1. molybdenum (Im-3m), Ag_Mo-O_i pair, supercell, N_sites = 108: r²SCAN pair separation r(Ag–O) for the most stable structure identified 2.61 Å